Si: silicon with 2 C and 1 F added, structure cbd2f6 by r2SCAN => relative energy (starting structure = 0) -0.73 eV